## Rh8IrAg3Zn12 (space group No. 139)
DFT (r2SCAN) results
elastic shear modulus: 76 GPa
elastic modulus: 199 GPa